Calculated properties

Task: estimate the LDA (VWN) result for a (0001) surface slab of gadolinium oxide (with a thickness of about 12 Å).
Answer: magnetic moment 2.80 μB/atom

Q: What does PBEsol give for orthorhombic Sn2SrBaO4 (space group Pmm2)?
A: The hole mass (harmonic mean over directions) is 1.496 m_e, the highest zone-centre vibration of the computed cell is 656.4 cm⁻¹ and the energy of mixing from SrSnO2 and BaSnO2 in the Pmmn structure is 12.87 meV/atom.

Q: What does PBEsol give for a (001) surface slab of ordered Ba0.5Sr0.5 (t ≈ 10 Å, outermost Ba atoms replaced with La)?
A: The work function is 2.72 eV.

Q: What does N12-SX give for trigonal Bi2Ca2Se5 (space group P-3m1)?
A: The computed widest gap near the Fermi level is 1.559 eV and the computed gap between filled and empty levels is 1.559 eV.

Task: estimate the vdW-DF-cx result for orthorhombic SnIr2LaGe (space group Cmme).
Answer: density of states within about 0.4 eV of the Fermi level 0.586 states/eV per atom

Task: estimate the HSE06 result for Zr3TaAl2C2 (space group Cm) (remark: doubtful: it includes the strain energy of another functional's geometry).
Answer: formation energy -0.78 eV/atom

Q: What does r2SCAN give for monoclinic Zn2Cd3Mg3O8 (space group C2/m)?
A: The lattice constant a is 20.40 Å, the lattice constant b is 3.097 Å and the lattice constant c is 5.510 Å.

Q: What does HSE06 give for cubic PtMn3 (space group Pm-3m)?
A: The magnetic moment is 2.94 μB/atom.